L21 GaTaCo2(1 0 0) slab, half a plane of Co termination above TaGa by DFT-r2SCAN -> change in distance of the outermost Co atoms from the slab midplane on relaxation -0.18 Å
InSc2Se(10-10) slab (space group P6_3/mmc), In (out of Sc2In) termination above 2 Sc (out of Sc2In) and 2 Se by DFT-r2SCAN -> change in distance of the outermost In atoms from the slab midplane on relaxation -1.07 Å